Computed values

rhombohedral In4As3Sb [R3m, #160], (0001) plane strained biaxially by -1.5%, remaining dimensions unchanged; N12; minimum optical phonon frequency ω_min at the Γ point (imaginary modes negative): 30.96 cm^-1